Calculated properties

When an O atom (bonded to 1 In and 3 Zn; 3.87 Å from the defect) at interstitial H (charge +1; as a hydroxyl; nearest metals Zn at 2.3 Å, Zn at 2.4 Å, Zn at 2.5 Å, Zn at 2.6 Å and In at 2.8 Å) in amorphous InGaZnO_x (In/Ga/Zn molar ratio 1/3/6) is calculated with r²SCAN (remark: such values missed their lab check; a learned potential made the glass; includes a lasting rearrangement of the glass; the sign means little, as η is near 1), the ¹⁷O NMR quadrupolar coupling parameter C_Q is 1.85 MHz and the quadrupolar asymmetry parameter ηQ is 0.96.

We ran HSE06 on r2SCAN geometries on an O atom (neighbours Zn at 1.87 Å (which has 3 O), Zn at 1.94 Å (4 O), Zn at 1.94 Å (5 O); 3.26 Å from the defect) at an O vacancy holding one H (charge -1; as H on metal; the missing O was bonded to 2 In and 2 Zn; nearest metals Zn at 1.7 Å, Zn at 2.0 Å, In at 2.1 Å, In at 2.1 Å and In at 3.1 Å) in amorphous InGaZnO_x (In/Ga/Zn molar ratio 1/1/2) (remark: such values missed their lab check; a learned potential made the glass; it may ionize in a larger cell; metals trap two of the electrons, and in HSE06 such forms are almost never as stable as charge +1) and found that its ¹⁷O NMR quadrupolar coupling parameter C_Q is 4.15 MHz and its quadrupolar asymmetry parameter ηQ is 0.26.

When an O atom (bonded to 1 Ga and 3 Zn at 1.91 to 2.04 Å) in amorphous ternary oxide containing gallium and zinc in a mole ratio of 1 to 5 (sample 4, generated by quenching, no defect introduced) is calculated with r²SCAN (remark: such values missed their lab check; a learned potential made the glass), the ¹⁷O NMR quadrupolar coupling parameter C_Q is 1.45 MHz and the quadrupolar asymmetry parameter ηQ is 0.84.

We ran r²SCAN on an O atom (bonded to 4 In; 3.80 Å from the defect) at an O vacancy (charge +2; the missing O was bonded to 2 In and 2 Ga; nearest metals Ga at 2.3 Å, Ga at 2.3 Å, In at 2.4 Å, In at 2.4 Å and In at 3.6 Å) in amorphous ternary oxide containing indium and gallium in a mole ratio of 2 to 1 (remark: such values missed their lab check; a learned potential made the glass; the sign means little, as η is near 1) and found that its ¹⁷O NMR quadrupolar coupling parameter C_Q is 1.89 MHz and its quadrupolar asymmetry parameter ηQ is 0.95.

We ran r²SCAN on an O atom (bonded to 3 In and 1 Ga; 3.08 Å from the defect) at an O vacancy holding two H (charge 0; as two H on metals; the missing O was bonded to 3 In and 1 Ga; nearest metals Ga at 2.1 Å, In at 2.2 Å, In at 2.2 Å, In at 2.3 Å and In at 3.6 Å) in amorphous ternary oxide containing indium and gallium in a mole ratio of 3 to 1 (remark: such values missed their lab check; a learned potential made the glass) and found that its ¹⁷O NMR quadrupolar coupling parameter C_Q is 2.67 MHz and its quadrupolar asymmetry parameter ηQ is 0.52.

We ran r²SCAN on an O atom (bonded to 2 In and 2 Zn; 3.40 Å from the defect) at an O vacancy holding one H (charge -1; as H on metal; the missing O was bonded to 2 In and 2 Zn; nearest metals Zn at 1.8 Å, In at 2.3 Å, In at 2.4 Å, Zn at 2.7 Å and Zn at 3.6 Å) in amorphous ternary oxide containing indium and zinc in a mole ratio of 1 to 5 (remark: such values missed their lab check; a learned potential made the glass; it may ionize in a larger cell; metals trap two of the electrons, and in HSE06 such forms are almost never as stable as charge +1) and found that its ¹⁷O NMR quadrupolar coupling parameter C_Q is 2.85 MHz and its quadrupolar asymmetry parameter ηQ is 0.85.

We ran HSE06 on r2SCAN geometries on an O atom (bonded to 2 In and 1 Ga; 2.80 Å from the defect) at an O vacancy holding one H (charge -1; as H on metal; the missing O was bonded to 1 In and 2 Ga; nearest metals Ga at 1.3 Å, Ga at 1.8 Å, In at 2.4 Å, Ga at 3.1 Å and Ga at 3.6 Å) in amorphous In-Ga oxide (In:Ga = 1:5) (remark: such values missed their lab check; a learned potential made the glass; the structure isn't a minimum in HSE06; it may ionize in a larger cell; metals trap two of the electrons, and in HSE06 such forms are almost never as stable as charge +1) and found that its ¹⁷O NMR quadrupolar coupling parameter C_Q is 6.23 MHz.

We ran LAK on r2SCAN geometries on an O atom (bonded to 1 In and 3 Zn; to 2 In and 2 Zn without the defect; 3.45 Å from the defect) at an O vacancy (charge +2; the missing O was bonded to 1 In and 3 Zn; nearest metals Zn at 1.6 Å, Zn at 2.2 Å, Zn at 2.2 Å, In at 3.2 Å and In at 3.3 Å) in amorphous ternary oxide containing indium and zinc in a mole ratio of 1 to 2 (remark: such values missed their lab check; a learned potential made the glass; includes a lasting rearrangement of the glass) and found that its ¹⁷O NMR quadrupolar coupling parameter C_Q is 4.26 MHz.

When an O atom (bonded to 4 In; 3.54 Å from the defect) at an O vacancy (charge +2; the missing O was bonded to 4 In; nearest metals In at 2.1 Å, In at 2.3 Å, In at 2.6 Å, In at 2.7 Å and In at 3.3 Å) in amorphous-phase In2O3 is calculated with HSE06 on r2SCAN geometries (remark: such values missed their lab check; a learned potential made the glass), the ¹⁷O NMR quadrupolar coupling parameter C_Q is -1.44 MHz.

We ran HSE06 on r2SCAN geometries on an O atom (bonded to 1 In, 1 Ga and 1 Zn; 1.77 Å from the defect) at interstitial H (charge -1; as a hydroxyl; nearest metals Ga at 2.3 Å, Zn at 2.6 Å, Ga at 2.6 Å, In at 2.8 Å and Zn at 2.9 Å) in amorphous InGaZnO_x (In/Ga/Zn molar ratio 1/4/1) (remark: such values missed their lab check; a learned potential made the glass; metals trap two of the electrons, and in HSE06 such forms are almost never as stable as charge +1; includes a lasting rearrangement of the glass) and found that its ¹⁷O NMR quadrupolar coupling parameter C_Q is -3.61 MHz.

We ran r²SCAN on an O atom (bonded to 1 Ga and 3 Zn at 1.84 to 2.20 Å) in amorphous ternary oxide containing gallium and zinc in a mole ratio of 1 to 1 (sample 8, generated by quenching, no defect introduced) (remark: such values missed their lab check; a learned potential made the glass; the sign means little, as η is near 1) and found that its ¹⁷O NMR quadrupolar coupling parameter C_Q is -3.34 MHz and its quadrupolar asymmetry parameter ηQ is 0.92.

We ran LAK on r2SCAN geometries on an O atom (bonded to 4 Zn; 2.48 Å from the defect) at an O vacancy (charge +2; the missing O was bonded to 4 Zn; nearest metals Zn at 1.9 Å, Zn at 2.1 Å, Zn at 2.4 Å, Zn at 3.0 Å and Zn at 3.3 Å) in amorphous ternary oxide containing gallium and zinc in a mole ratio of 1 to 2 (remark: such values missed their lab check; a learned potential made the glass) and found that its ¹⁷O NMR quadrupolar coupling parameter C_Q is -1.63 MHz.

When an O atom (bonded to 1 In and 3 Zn at 1.95 to 2.28 Å) (the lower in coupling of 2 such) in amorphous ternary oxide containing indium and zinc in a mole ratio of 1 to 3 (sample 5, generated by quenching, no defect introduced) is calculated with HSE06 on r2SCAN geometries (remark: such values missed their lab check; a learned potential made the glass), the ¹⁷O NMR quadrupolar coupling parameter C_Q is 2.91 MHz.

When an O atom (bonded to 3 Ga; 3.67 Å from the defect) at interstitial H (charge -1; as H on metal; nearest metals Ga at 1.5 Å, Ga at 2.6 Å, Ga at 3.4 Å, Ga at 3.4 Å and Ga at 3.5 Å) in amorphous Ga2O3 is calculated with r²SCAN (remark: such values missed their lab check; a learned potential made the glass; usually not the lowest form at this charge), the ¹⁷O NMR quadrupolar coupling parameter C_Q is 5.19 MHz and the quadrupolar asymmetry parameter ηQ is 0.38.

When an O atom (bonded to 3 Ga at 1.87 to 1.89 Å) in amorphous ternary oxide containing gallium and zinc in a mole ratio of 5 to 1 (sample 7, generated by quenching, no defect introduced) is calculated with r²SCAN (remark: such values missed their lab check; a learned potential made the glass), the ¹⁷O NMR quadrupolar coupling parameter C_Q is 5.86 MHz and the quadrupolar asymmetry parameter ηQ is 0.18.

We ran r²SCAN on an O atom (bonded to 1 In, 2 Ga and 1 Zn; 3.33 Å from the defect) at an O vacancy with one H 4.2 Å away (charge -1; as H on metal; the missing O was bonded to 2 In, 1 Ga and 1 Zn; the metals nearest to the vacant site are In at 1.6 Å, In at 2.0 Å, Zn at 2.2 Å, Ga at 3.3 Å and Ga at 3.4 Å) in amorphous InGaZnO4 (remark: such values missed their lab check; a learned potential made the glass; metals trap two of the electrons, and in HSE06 such forms are almost never as stable as charge +1) and found that its ¹⁷O NMR quadrupolar coupling parameter C_Q is 3.14 MHz and its quadrupolar asymmetry parameter ηQ is 0.70.

We ran HSE06 on r2SCAN geometries on an O atom (bonded to 2 Ga and 1 Zn; 3.85 Å from the defect) at interstitial H (charge +1; as a hydroxyl; nearest metals Ga at 2.3 Å, Zn at 2.4 Å, Ga at 2.5 Å, Ga at 2.5 Å and Zn at 2.6 Å) in amorphous ternary oxide containing gallium and zinc in a mole ratio of 2 to 1 (remark: such values missed their lab check; a learned potential made the glass) and found that its ¹⁷O NMR quadrupolar coupling parameter C_Q is 6.09 MHz.

We ran HSE06 on r2SCAN geometries on an O atom (bonded to 2 Ga and 2 Zn; 3.43 Å from the defect) at an O vacancy with one H 3.5 Å away (charge -1; as H on metal; the missing O was bonded to 2 In and 1 Zn; the metals nearest to the vacant site are In at 1.6 Å, Zn at 1.7 Å, Zn at 1.8 Å, In at 3.6 Å and Zn at 4.0 Å) in amorphous In-Ga-Zn oxide (In:Ga:Zn = 2:1:2) (remark: such values missed their lab check; a learned potential made the glass; metals trap two of the electrons, and in HSE06 such forms are almost never as stable as charge +1) and found that its ¹⁷O NMR quadrupolar coupling parameter C_Q is 1.86 MHz.

We ran r²SCAN on an O atom (neighbours Zn at 2.05 Å (which has 4 O), In at 2.10 Å (5 O), In at 2.22 Å (7 O), In at 2.24 Å (5 O); 3.9 Å from the defect) at an O vacancy holding one H (charge +1; as H on metal; the missing O was bonded to 4 In and 1 Zn; nearest metals Zn at 2.1 Å, In at 2.3 Å, In at 2.3 Å, In at 2.5 Å and In at 2.7 Å) in amorphous ternary oxide containing indium and zinc in a mole ratio of 2 to 1 (remark: such values missed their lab check; a learned potential made the glass) and found that its ¹⁷O NMR quadrupolar coupling parameter C_Q is 0.89 MHz and its quadrupolar asymmetry parameter ηQ is 0.53.

We ran r²SCAN on an O atom (bonded to 1 In, 1 Ga and 1 Zn; 3.98 Å from the defect) at an O vacancy holding one H (charge -1; as H on metal; the missing O was bonded to 2 In, 1 Ga and 1 Zn; nearest metals Zn at 1.8 Å, Ga at 2.0 Å, In at 2.2 Å, In at 2.6 Å and In at 3.3 Å) in amorphous InGaZnO_x (In/Ga/Zn molar ratio 3/2/1) (remark: such values missed their lab check; a learned potential made the glass; it may ionize in a larger cell; metals trap two of the electrons, and in HSE06 such forms are almost never as stable as charge +1; includes a lasting rearrangement of the glass) and found that its ¹⁷O NMR quadrupolar coupling parameter C_Q is 6.56 MHz and its quadrupolar asymmetry parameter ηQ is 0.52.

When an O atom (bonded to 4 In; 3.44 Å from the defect) at interstitial H (charge -1; as a hydroxyl; nearest metals Zn at 2.5 Å, In at 2.6 Å, In at 2.9 Å, In at 2.9 Å and In at 3.0 Å) in amorphous ternary oxide containing indium and zinc in a mole ratio of 5 to 1 is calculated with r²SCAN (remark: such values missed their lab check; a learned potential made the glass; it may ionize in a larger cell; metals trap two of the electrons, and in HSE06 such forms are almost never as stable as charge +1), the ¹⁷O NMR quadrupolar coupling parameter C_Q is -2.83 MHz and the quadrupolar asymmetry parameter ηQ is 0.09.

When an O atom (bonded to 2 Ga and 2 Zn at 1.83 to 2.24 Å) in amorphous InGaZnO_x (In/Ga/Zn molar ratio 1/3/2) (sample 8, generated by quenching, no defect introduced) is calculated with r²SCAN (remark: such values missed their lab check; a learned potential made the glass), the ¹⁷O NMR quadrupolar coupling parameter C_Q is 2.72 MHz and the quadrupolar asymmetry parameter ηQ is 0.61.

We ran HSE06 on r2SCAN geometries on an O atom (bonded to 1 In and 3 Zn; 3.32 Å from the defect) at an O vacancy (charge 0; the missing O was bonded to 1 In, 1 Ga and 2 Zn; nearest metals Zn at 1.6 Å, Zn at 1.6 Å, In at 2.0 Å, Ga at 2.3 Å and Zn at 3.3 Å) in amorphous InGaZnO_x (In/Ga/Zn molar ratio 2/1/3) (remark: such values missed their lab check; a learned potential made the glass; the sign means little, as η is near 1) and found that its ¹⁷O NMR quadrupolar coupling parameter C_Q is 2.45 MHz.

We ran r²SCAN on an O atom (bonded to 2 In and 2 Zn; 2.90 Å from the defect) at an O vacancy (charge 0; the missing O was bonded to 3 In and 1 Zn; nearest metals Zn at 1.6 Å, In at 2.0 Å, In at 2.0 Å, In at 2.9 Å and In at 3.1 Å) in amorphous ternary oxide containing indium and zinc in a mole ratio of 1 to 1 (remark: such values missed their lab check; a learned potential made the glass) and found that its ¹⁷O NMR quadrupolar coupling parameter C_Q is 2.27 MHz and its quadrupolar asymmetry parameter ηQ is 0.41.

We ran r²SCAN on an O atom (neighbours In at 2.18 Å (which has 5 O), In at 2.26 Å (5 O), In at 2.31 Å (6 O), In at 2.35 Å (5 O); 2.15 Å from the defect) at an O vacancy (charge +2; the missing O was bonded to 2 In and 1 Zn; nearest metals Zn at 1.9 Å, In at 1.9 Å, In at 2.3 Å, In at 3.1 Å and In at 3.2 Å) in amorphous InGaZnO_x (In/Ga/Zn molar ratio 4/1/1) (remark: such values missed their lab check; a learned potential made the glass) and found that its ¹⁷O NMR quadrupolar coupling parameter C_Q is 2.23 MHz and its quadrupolar asymmetry parameter ηQ is 0.32.

When an O atom (neighbours Ga at 1.90 Å (which has 4 O), In at 2.09 Å (5 O), In at 2.22 Å (6 O), In at 2.43 Å (6 O); 2.0 Å from the defect) at an O vacancy (charge +2; the missing O was bonded to 2 In and 1 Ga; nearest metals Ga at 1.7 Å, In at 2.1 Å, In at 2.3 Å, In at 3.2 Å and Ga at 3.3 Å) in amorphous InGaZnO_x (In/Ga/Zn molar ratio 3/1/1) is calculated with r²SCAN (remark: such values missed their lab check; a learned potential made the glass), the ¹⁷O NMR quadrupolar coupling parameter C_Q is 2.82 MHz and the quadrupolar asymmetry parameter ηQ is 0.48.

When an O atom (bonded to 2 In and 1 Ga; 3.24 Å from the defect) at an O vacancy (charge +2; the missing O was bonded to 1 In and 3 Ga; nearest metals Ga at 1.8 Å, Ga at 2.3 Å, In at 2.8 Å, Ga at 3.2 Å and Ga at 3.5 Å) in amorphous In-Ga oxide (In:Ga = 1:2) is calculated with r²SCAN (remark: such values missed their lab check; a learned potential made the glass), the ¹⁷O NMR quadrupolar coupling parameter C_Q is 6.27 MHz and the quadrupolar asymmetry parameter ηQ is 0.40.

We ran LAK on r2SCAN geometries on an O atom (neighbours Ga at 1.86 Å (which has 4 O), In at 2.12 Å (5 O), In at 2.14 Å (5 O); 2.19 Å from the defect) at an O vacancy (charge +2; the missing O was bonded to 1 In and 2 Ga; nearest metals Ga at 1.8 Å, Ga at 2.3 Å, In at 2.5 Å, In at 3.1 Å and In at 3.4 Å) in amorphous ternary oxide containing indium and gallium in a mole ratio of 1 to 1 (remark: such values missed their lab check; a learned potential made the glass) and found that its ¹⁷O NMR quadrupolar coupling parameter C_Q is 4.90 MHz and its quadrupolar asymmetry parameter ηQ is 0.57.

We ran HSE06 on r2SCAN geometries on an O atom (bonded to 3 In; 3.57 Å from the defect) at interstitial H (charge +1; as a hydroxyl; nearest metals In at 2.8 Å, In at 2.9 Å, In at 2.9 Å, In at 3.0 Å and In at 3.0 Å) in amorphous InGaZnO_x (In/Ga/Zn molar ratio 10/1/1) (remark: such values missed their lab check; a learned potential made the glass; includes a lasting rearrangement of the glass) and found that its ¹⁷O NMR quadrupolar coupling parameter C_Q is 5.17 MHz.